r²SCAN with HSE06 band edges + a hydrogenic model with r²SCAN's band mass run on luzonite Ga0.75Al0.25As (P-43m, No. 215), Cd_Ga, ordered phase of the alloy (remark: this method missed its lab check) finished: transition level ε(0/-) measured from the VBM = 0.04 eV, transition level ε(0/-) measured down from the CBM = 1.63 eV
r²SCAN run on ordered Hf0.5Zr0.5O2 (Pc, No. 7), V_O-Ga_Hf associate, on the O sublattice with 2 Hf and 1 Zr neighbours, average bond length 2.11 Å, total magnetization 0 μB for q = +1 and 1 μB for q = 0, in a metastable structure at q = +1 (remark: one charge is never the lowest (negative U); this method missed its lab check) finished: transition level ε(+/0) measured from the VBM = 3.24 eV, transition level ε(+/0) measured down from the CBM = 1.23 eV
DD-r²SCAN run on 4H-CSi (P6_3mc, No. 186), O_C-N_C associate, hexagonal and quasi-cubic C sites, net spin 0 μB at charge +1 and 1 μB at charge 0, metastable configuration at charge +1 (remark: one charge is never the lowest (negative U)) finished: transition level ε(+/0) measured from the VBM = 3.00 eV, transition level ε(+/0) measured down from the CBM = 0.50 eV
DD-r²SCAN run on beta-N4Si3 (P6_3/m, No. 176), C_Si, total magnetization (μB): 1 for q = +1, 0 for q = 0 finished: transition level ε(+/0) measured from the VBM = 1.17 eV, transition level ε(+/0) measured down from the CBM = 5.78 eV
r²SCAN run on HfO2 (Pca2_1, No. 29), H_i-Ta_Hf associate, lowest formation energy configuration for each q (remark: the pair may not be bound; not checked against measurements) finished: transition level ε(2+/0) measured from the VBM = 2.95 eV, pressure coefficient of ε(+2/0) − EV = 1 meV/GPa, ∂(E_CBM − ε(+2/0))/∂P = 10 meV/GPa
HISS run on c-Si, Te_Si-In_Si associate, total magnetization (μB): 0 for q = +1, 1 for q = 0 (remark: depends on the cell's size; this method missed its lab check) finished: transition level ε(+/0) measured from the VBM = 1.35 eV, transition level ε(+/0) measured down from the CBM = 0.07 eV
HSEsol run on α-Al2O3 (R-3c, No. 167), Zn_Al-Zn_Al associate, lowest formation energy configuration for each q (remark: the spin is unsure; its two charges lie on unlike sites or axes; not checked against measurements) finished: transition level ε(+/0) measured from the VBM = 0.61 eV, pressure coefficient of ε(+1/0) − EV = 6 meV/GPa, ∂(E_CBM − ε(+1/0))/∂P = 44 meV/GPa
HSE06 run on Al3N4Y (Cm, No. 8), Re_Al, ordered-alloy cell, site 2a, N coordination number 4, mean interatomic distance to these N atoms 1.96 Å (remark: spin-orbit coupling matters here, and is left out; less sure for a partly filled d or f shell; the host's gap may be too narrow) finished: transition level ε(4+/3+) measured from the VBM = 0.72 eV, transition level ε(4+/3+) measured down from the CBM = 3.01 eV, transition level ε(3+/2+) measured from the VBM = 1.12 eV, transition level ε(3+/2+) measured down from the CBM = 2.61 eV, transition level ε(0/-) measured from the VBM = 2.78 eV, transition level ε(0/-) measured down from the CBM = 0.95 eV
HSE06 on r²SCAN geometries run on interstitial Fe solute atom in hydrogen-containing amorphous silicon nitride (SiN:H, 20% H), mean over the most stable site of each cell (remark: not checked against measurements; the glass is a bond-switching model; the guest binds to a flaw of the glass in some cells; inside a band) finished: transition level ε(3+/2+) measured from the VBM = -0.36 eV
HSE06 run on ordered Ga0.5Al0.5Sb (P-4m2, No. 115), F_Sb, ordered phase of the alloy (remark: spin-orbit coupling matters here, and is left out) finished: transition level ε(2+/0) measured from the VBM = 0.33 eV, transition level ε(2+/0) measured down from the CBM = 0.76 eV